DFT results

Crystal, Space group, Theory, Remark, Energy relative to the composition-weighted average of CdTe and CdS in their F4̄3m forms [meV atom⁻¹]
Cd₄Te₃S, P4̄3m, WC, doubtful: it includes the strain energy of another functional's geometry, 26.39
Cd₂TeS, P4̄m2, PET-OMAD-S (machine-learned potential), -, 35.45